First-principles data

We ran DFT-r2SCAN on MgCd5S3Se3 (P3m1) and found that its formation energy from the elements is -0.9 eV per atom.
We ran DFT-HSE06 on HfIrCoAl (F-43m) (remark: without LO-TO splitting) and found that its highest optical phonon frequency at Γ is 276 cm⁻¹.
We ran GW (G0W0@PBEsol) on RbLiZrF6 (P312) and found that its calculated band gap is 11.0 eV.
We ran rVV10 on TiAs2O6H2 (P-3) (lattice fixed to that of TiAs2O6F2) (remark: without LO-TO splitting) and found that its highest optical phonon frequency at Γ is 2124 cm⁻¹.
We ran DFT-r2SCAN on PdSnF6 (R-3m) and found that its effective mass of electrons is 0.59 m_e.
When In4GaPAs4 (Imm2) (uniaxial [010] strain of -2.4%, laterally clamped) is calculated with BEEF-vdW (remark: without LO-TO splitting), the highest optical phonon frequency at Γ is 306 cm⁻¹.
We ran DFT-HSE06 on ZrTa3Al2 (Fmm2) and found that its density of states within about 0.2 eV of the Fermi energy is 0.383 states/eV per atom.
We ran DFT-r2SCAN on NaAlBiH (P63mc) (remark: without LO-TO splitting) and found that its highest optical phonon frequency at Γ is 1667 cm⁻¹.